Within transition-state theory on rev-vdW-DF2//r2SCAN+rVV10 (no better than guessing on published processes), the initial uptake of Hf(NO3)4 after the inhibitor acetylacetone (enol) (100 Pa; a full layer wherever it stays) on bare W(110) versus amorphous Si3N4 with 4.3 NH2 and 4.3 NH per nm² (precursor at 10 Pa) (remark: this method missed its lab check on sticking probabilities; first steps on ideal surfaces, not a film's selectivity; one patch of a glass that a learned potential made; the limits are for a further step that takes 1 s or no time; the slab has a lower form; this approach missed its lab check on selectivity; uptake on Si3N4 may be too high; uptake on W(110) may be too high) is found to have a lower bound on the uptake rate on W(110) relative to that on Si$_{3}$N$_{4}$ at 150 °C, as log10 of 0.0 and an orders of magnitude by which uptake on W(110) is faster than on Si$_{3}$N$_{4}$ at 150 °C, upper limit of 1.6.